Simulation summary

[PBEsol on HSE06 geometries] h-BN (space group P63/mmc), Mg on B's site next to N on B's site, at the measured lattice, charge 0, spin 1/2, about C1 symmetry: N↑ − N↓ summed over all B atoms = 0.16 electrons, N↑ − N↓ summed over all Mg atoms = 0.01 electrons, N↑ − N↓ summed over all N atoms = 0.83 electrons